First-principles data

r2SCAN run on Li5Sc4TiIr4InSn5 [I-4, #82] finished: average volume per atom = 17.1 Å3/atom
anisotropic Eliashberg theory in r2SCAN run on Nb2CuZn5 [P4/mmm, #123] finished: Tc within anisotropic Migdal-Eliashberg theory at the r2SCAN level = 0.1 K
HSE06 run on GaAlO3 [R-3, #148], temperature: 300 finished: κ_ph at 300 K along the most thermally conductive direction, from the BTE at the HSE06 level = 17.14 W/(m K), average isotopically pure lattice thermal conductivity at 300 K (BTE, HSE06) = 15.82 W/(m K), Γ_4ph/Γ_total of heat-carrying modes (300 K, BTE, HSE06) = 3.9 %, mean free path above which phonons carry half of the heat at 300 K (Boltzmann transport, HSE06) = 64.7 nm, BTE-calculated a-axis lattice thermal conductivity κ_L at T = 300 K at the HSE06 level = 14.99 W/(m K), κ_L along b at 300 K (BTE, HSE06) = 14.99 W/(m K)
Boltzmann equation in r2SCAN+U run on Mg3NiO4 [Pm-3m], temperature: 300, grain: 20 (remark: without scattering by spins) finished: average lattice thermal conductivity at 300 K from the Boltzmann transport equation with r2SCAN+U = 38.87 W/(m K), lattice thermal conductivity along the least conductive direction at 300 K (BTE, r2SCAN+U) = 38.87 W/(m K), lattice thermal conductivity anisotropy κ_max/κ_min at 300 K (r2SCAN+U, BTE) = 1.00, orientationally averaged lattice contribution to the thermal conductivity for a crystallite size of 20 nm at 300 K (DFT+U, r2SCAN functional) = 10.0 W/(m K)
r2SCAN+rVV10 run on TlNbSe3 [Cmc21] finished: crystal density = 6.95 g/cm³, decomposition energy ΔE_d (compound minus competing phases) = 51 meV per atom, cohesive energy = 4.17 eV atom⁻¹
phonons alone in r2SCAN, at 300 K run on NaNiGa2Al4 [P4/mmm, #123] finished: r2SCAN electron mean free path at 300 K = 13.0 nm
HSE06 run on MgZn4O5 [P3m1] finished: theoretical band gap E_g = 2.73 eV; vs experiment: Zn0.8Mg0.2O (alloy, wurtzite, P63mc): optical gap 3.75 eV (film, 300 K, nominal composition, Mg fraction 0.1725 by EDX, Tauc plot of absorption)
Boltzmann equation in r2SCAN run on Sr2Pd3O8 [R-3m, #166] finished: r2SCAN BTE coherent share of κ_lat at 300 K = 1.63 %, anisotropy factor κ_lat(max)/κ_lat(min) at T = 300 K from the BTE with the r2SCAN meta-GGA = 1.40, lattice thermal conductivity along the least conductive direction at 300 K (r2SCAN) = 15.1 W/(m K), mean relative phonon linewidth at 300 K (BTE, r2SCAN) = 0.69 %, orientation-averaged phonon thermal conductivity at 300 K from r²SCAN Boltzmann transport calculations = 19.16 W/(m K)